Calculations on TlHgIF2 (P2_1/m, #11) with r²SCAN+rVV10 yield a formation energy of -1.34 eV atom⁻¹.